DFT results

[r2SCAN] Mg2Zn2SSeTe2 (space group P-4): electron effective mass m* = 0.18 m₀
[r2SCAN+rVV10] HfSnGe2O8 (space group Cmmm, orthorhombic), (100)-oriented surface, 9.7 Å thick film: surface energy γ = 1.54 J/m^2